We ran DFT (r2SCAN) on the (010) Mn2Li2GeO5 surface (Cm) and found that its E_surf is 0.81 J m-2. When the (1-10) Al4BeMgSi2N8 surface (P1) is calculated with DFT (r2SCAN) (remark: may be polar), the E_surf is 2.19 J m-2. When the (112) Ag3InP2O8 surface (C2/m) is calculated with DFT (r2SCAN), the E_surf is 0.62 J m-2. We ran r2SCAN+rVV10 on the (102) MgAg2SiTe4 surface (I-4) and found that its E_surf is 0.46 J m-2. We ran DFT (r2SCAN) on the (100) Na3BP2O8 surface (C2/c) and found that its E_surf is 0.58 J m-2. We ran DFT (r2SCAN) on the (11-2) surface of Mg2Sc3ZrON5 (Pm) and found that its E_surf is 1.27 J m-2. We ran DFT (r2SCAN) on the (101) AlMnTa surface (Imma) and found that its E_surf is 2.32 J m-2. We ran DFT (r2SCAN) on the (01-12) Ni4SrO8 surface (R-3m) and found that its E_surf is 0.85 J m-2.